DFT results

rhombohedral CaGa2N2 in R-3m, No. 166 / phonons at Γ and the response to a field (r2SCAN) / static permittivity, as AMSET was given it: 15.2 / polar phonon's effective energy: 75 meV
orthorhombic La3GaTe6 in Cmc21, No. 36 / phonons at Γ and the response to a field (r2SCAN+rVV10) / static permittivity, as AMSET was given it: 14.3 / polar phonon's effective energy: 20 meV